{"compound": "trigonal BaFeIrO6", "space_group": "No. 149", "system": "at 1.5 gigapascals", "method": "PBEsol", "elastic tensor component C44 [GPa]": 37.27, "largest atomic spin magnetic moment [μB]": 1.594, "isotropic Poisson ratio (VRH)": 0.338, "speed of sound (longitudinal, polycrystalline) [km s⁻¹]": 4.980, "transverse sound velocity vt of the polycrystalline aggregate [km s⁻¹]": 2.464, "elastic Debye temperature θD [K]": 344.2}
{"compound": "tetragonal Li2YbErF8", "space_group": "No. 82", "method": "SevenNet-0 (machine-learned potential)", "elastic tensor component C44 [GPa]": 28.77, "isotropic Poisson ratio (VRH)": 0.355, "speed of sound (longitudinal, polycrystalline) [km s⁻¹]": 4.488, "transverse sound velocity vt of the polycrystalline aggregate [km s⁻¹]": 2.127, "elastic Debye temperature θD [K]": 309.8}